Calculated properties

OH/4H-SiC(0001) (one adsorbate on each top Si) after OH → Cl substitution at 6.1 nm⁻², reaction OH(surface) + HCl(g) → Cl(surface) + H2O(g), surface area of 0.98 nm² per cell; rev-vdW-DF2//r2SCAN+rVV10 (remark: r2SCAN+rVV10 missed its lab check on metals; on the hexagonally stacked one of this polytype's two terraces; the starting surface has a lower form); avg. reaction energy, zero to current coverage 0.44 eV; ΔEr averaged over the coverage interval starting at 3.1 nm⁻² and ending at this coverage 0.49 eV
alpha-quartz SiO2 (P3221), interstitial N, charge 0, spin 1/2, about C1 symmetry, nucleus: Si with 3 O at 1.60 to 1.61 Å and 1 N at 1.74 Å, 2.41 Å from the atom with the most spin; PBEsol on HSE06 geometries; Voronoi spin population of the atom 0.014 electrons
bare a-InGaZnO4, C atom (bonded to 3 H and C; one of 2 alike) of intact adsorbed iPrOH, surface coverage 0.86 nm⁻²; r2SCAN+rVV10 (remark: one small patch, and a learned potential made the glass); smallest bonded C–H distance 1.09 Å; longest C–H bond 1.10 Å; C–C bond length 1.51 Å; height z (z = 0 at the top heavy atom of the adsorbate-free surface) 1.4 Å
the reaction CH3CC* + O* → CH2CC* + OH* on W(110); rev-vdW-DF2 (remark: this method missed its lab check); activation energy Ea (reference: reactants adsorbed separately) 1.72 eV
the reaction Ta(NH3)Br5* → Ta(HBr)(NH2)Br4* on N-terminated ε-TaN(10-11); r2SCAN+rVV10//rev-vdW-DF2 (remark: this method puts whole depositions too far uphill); ΔE of reaction with adsorbates at infinite separation 0.87 eV
amorphous indium gallium zinc oxide with an atomic ratio of In:Ga:Zn = 2:1:1, O atom (bonded to 2 In and 2 Ga; to 1 In and 2 Ga without the defect; 3.04 Å from the defect) at an O vacancy holding one H (charge +1; as H on metal; the missing O was bonded to 1 In, 1 Ga and 2 Zn; nearest metals In at 1.9 Å, Zn at 2.0 Å, Zn at 2.1 Å, Ga at 2.2 Å and Ga at 3.6 Å); r2SCAN meta-GGA (remark: not checked against measurements; a learned potential made the glass; without the cell's charged background, about 0.2 eV higher per unit of positive charge; with the core hole its sign may differ); ΔEB(O 1s, initial state) with respect to the pristine-film O average 0.07 eV; initial-state ΔBE(O 1s) vs. the same atom without the defect 0.16 eV
PH + O⁺ + 2e⁻ channel in the electron ionization of gas-phase P(O)H; PBE0-D3(BJ)//ωB97X-D3(BJ) (remark: not checked against measurements); 0 K thermochemical limit for the reaction 19.40 eV
NiAs-type NbS; PBEsol + Boltzmann transport with electron-phonon scattering (remark: the same calculation in r2SCAN missed its lab check on Hall coefficients for a constant mean free path; the lattice has imaginary phonons at 295 K in one or more functionals; may not be converged); ordinary low-field Hall coefficient RH for B ∥ a at 295 K (negative for electrons) -1.54 ×10⁻¹⁰ m³/C; low-field ordinary RH (295 K, H ∥ c) -0.790 ×10⁻¹⁰ m³/C; directional mean of the ordinary Hall coefficient for ωcτ ≪ 1 at 295 K (RH < 0 for electrons) -1.29 ×10⁻¹⁰ m³/C; lattice-scattering-limited Hall mobility at 295 K based on averages over directions 3.8 cm²/Vs